Computed values

formula	system	functional	remark	result
Si$_{1-x}$Ge$_x$ (x = 0.9375)/Zn$_{0.3125}$Mg$_{0.6875}$S$_{0.875}$Te$_{0.125}$ heterojunction on Ge(110)	-	HSE06 with spin–orbit coupling	-	valence band discontinuity ΔE$_v$ (positive if higher in Si$_{0.0625}$Ge$_{0.9375}$) 2.135 eV; calculated energy gap of Si$_{0.0625}$Ge$_{0.9375}$ 0.740 eV; calculated energy gap of Zn$_{0.3125}$Mg$_{0.6875}$S$_{0.875}$Te$_{0.125}$ 3.169 eV
interstitial fluorine segregated at the NiSi(101)/Si(111) interface	1.95×10¹⁴ per cm²	r²SCAN	another sort of site lies lower; a lone dopant may differ; an idealized interface; this method failed its lab check	interstitial site energy in the bulk-like region of Si, referenced to the main interfacial site 1.86 eV; E$_{rel}$ of the interface interstitial vs. the main interface site 0.00 eV; ΔE vs. main interface site (Si site, NiSi atomic layer 1) -0.25 eV; E$_{rel}$ of an interstitial in the NiSi interior vs. the main interface site 3.43 eV; energy at the Si site in bulk NiSi relative to the main interface site 3.12 eV; energy at the Ni site in bulk NiSi relative to the main interface site 3.15 eV
Ti$_2$N (110) [P4$_2$/mnm] covered by Ta$_5$Si$_3$ (110) [I4/mcm]	-	r²SCAN+rVV10	-	W$_{sep}$ 4.47 J m-2; shortest film–substrate distance 2.35 angstrom; work function of Ta$_5$Si$_3$ minus that of Ti$_2$N 0.60 eV
CuInSe$_2$ (110) [I$\bar{4}$2d] on SiGe (110) [F$\bar{4}$3m]	-	r²SCAN+rVV10	not checked against measurements	valence band discontinuity ΔE$_v$ (positive if higher in CuInSe$_2$) -0.33 eV; conduction band discontinuity ΔE$_c$ (positive if higher in CuInSe$_2$) -1.00 eV
PbI$_2$/Sb$_2$Te$_2$Se bilayer	-	r²SCAN+rVV10 with HSE06 band edges	this method failed a lab check: barrier for holes	valence band discontinuity ΔE$_v$ (positive if higher in Sb$_2$Te$_2$Se) 1.600 eV
GdAlO$_3$ (001) [Pnma] covered by Ru$_2$Si (010) [Pnma]	-	r²SCAN+rVV10	this method failed a lab check: work of separation	W$_{sep}$ 1.61 J m-2
ZnSb$_2$O$_6$ (100) [P4$_2$/mnm] covered by FeF$_2$ (001) [P4$_2$/mnm]	-	r²SCAN+rVV10	-	W$_{sep}$ 1.42 J m-2; shortest film–substrate distance 1.86 angstrom; interface dipole barrier -2.31 eV
I-42d CuAlS2(101) on P-3m1 HfS2(0001)	-	r²SCAN+rVV10 with HSE06 band edges	-	valence band discontinuity ΔE$_v$ (positive if higher in CuAlS$_2$) 0.76 eV; conduction band discontinuity ΔE$_c$ (positive if higher in CuAlS$_2$) 2.05 eV
Cd$_2$SeTe (110)–MoSi$_2$ interface	-	r²SCAN with HSE06 band edges	this method failed a lab check: a barrier's change between two contacts on one III–V crystal; this method failed a lab check: a barrier's change between two nitrides or other such compounds on Si or Ge	Schottky barrier Φ$_n$ -0.07 eV; Schottky barrier Φ$_p$ 1.16 eV
In$_{0.5}$Al$_{0.3125}$Ga$_{0.1875}$As/In$_{0.5}$Ga$_{0.5}$As$_{0.9375}$P$_{0.0625}$ heterojunction on InP(001)	-	HSE06 with spin–orbit coupling	-	conduction band discontinuity ΔE$_c$ (positive if higher in In$_{0.5}$Ga$_{0.5}$As$_{0.9375}$P$_{0.0625}$) -0.258 eV; valence band discontinuity ΔE$_v$ (positive if higher in In$_{0.5}$Al$_{0.3125}$Ga$_{0.1875}$As) -0.158 eV; calculated energy gap of In$_{0.5}$Al$_{0.3125}$Ga$_{0.1875}$As 1.114 eV; calculated energy gap of In$_{0.5}$Ga$_{0.5}$As$_{0.9375}$P$_{0.0625}$ 0.698 eV
N-for-Ge/Si substitution at the C49-phase TiSi$_2$(010)/Si$_{0.5}$Ge$_{0.5}$(001) interface	1.62×10¹⁴ per cm²	r²SCAN	another sort of site lies lower; an idealized interface; this method failed its lab check	dopant energy at the interface relative to that in bulk Si$_{0.5}$Ge$_{0.5}$ -2.50 eV; difference in dopant formation energy, interface minus bulk C49-TiSi$_2$ -2.27 eV; difference in impurity formation energy, bulk C49-TiSi$_2$ minus bulk Si$_{0.5}$Ge$_{0.5}$ -0.23 eV; dopant-induced shift of the electron Schottky barrier -0.02 eV
Zn$_{0.625}$Mg$_{0.375}$S$_{0.375}$Se$_{0.625}$/Cd$_{0.4375}$Mg$_{0.5625}$S$_{0.8125}$Se$_{0.1875}$ heterojunction on GaAs(001)	-	HSE06 with spin–orbit coupling	-	conduction band discontinuity ΔE$_c$ (positive if higher in Cd$_{0.4375}$Mg$_{0.5625}$S$_{0.8125}$Se$_{0.1875}$) -0.346 eV; valence band discontinuity ΔE$_v$ (positive if higher in Zn$_{0.625}$Mg$_{0.375}$S$_{0.375}$Se$_{0.625}$) 0.399 eV; calculated energy gap of Zn$_{0.625}$Mg$_{0.375}$S$_{0.375}$Se$_{0.625}$ 2.952 eV; calculated energy gap of Cd$_{0.4375}$Mg$_{0.5625}$S$_{0.8125}$Se$_{0.1875}$ 3.005 eV
Ni (111) on BeAl$_2$O$_4$ (101)	-	r²SCAN+rVV10	this method failed a lab check: a work of adhesion's change between two substrates	W$_{sep}$ 1.46 J m-2; work of adhesion (capped at twice the metal surface energy) 1.46 J m-2; contact angle θ 114 deg
amorphous Ga1O1.29N0.14 on InAs	-	dielectric-dependent PBE0	a learned potential made the glass; this method failed its lab check	calculated energy gap of the insulator 4.288 eV
HfO$_2$–Pd$_3$Be interface	-	r²SCAN	a learned potential made the glass	vacuum work function of the separated metal slab 4.621 eV; unrelaxed W$_{ad}$ 1.647 J m-2
HfO$_2$–largely disordered BaNb interface, with 2 O/nm² at the interface	-	r²SCAN	a learned potential made the glass	vacuum work function of the separated metal slab 2.399 eV; unrelaxed W$_{ad}$ 2.464 J m-2
ZnO (10$\bar{1}$0)–Cd interface	-	r²SCAN	-	interfacial energy 0.71 J m-2
c-BN (001)–ZrCr$_2$ interface	-	r²SCAN	-	interfacial energy 3.23 J m-2
CaZn$_2$P$_2$ (0001) [P$\bar{3}$m1] covered by La$_2$Si$_2$O$_7$ (001) [P2$_1$/c]	-	r²SCAN+rVV10	-	W$_{sep}$ 0.79 J m-2; shortest film–substrate distance 1.98 angstrom; interface dipole barrier -1.08 eV
Ge→Ga substitution at the PdGe(001)/Ge(111) junction interface	1.2×10¹⁴ per cm²	HSE06	a coarse k-mesh; an idealized interface; the same calculation in r2SCAN failed its lab check	dopant-induced shift of the electron Schottky barrier -0.02 eV
ZrS$_3$ (001) [P2$_1$/m] covered by C (110) [Fd$\bar{3}$m]	-	r²SCAN+rVV10	-	shortest film–substrate distance 1.84 angstrom
ZrO$_2$–crystalline IrNb interface, with 2 O/nm² at the interface	-	r²SCAN with HSE06 band edges	a learned potential made the glass; doubtful	Schottky barrier Φ$_p$ 3.688 eV
Ge (110)–Zr$_3$Cu$_4$Si$_2$ interface	-	r²SCAN with HSE06 band edges	this method failed its lab check	Schottky barrier Φ$_n$ 0.50 eV; Schottky barrier Φ$_p$ 0.15 eV
AlAs (100) [F$\bar{4}$3m] covered by ThN (100) [Fm$\bar{3}$m]	-	r²SCAN+rVV10	-	shortest film–substrate distance 1.97 angstrom; interface dipole barrier -2.02 eV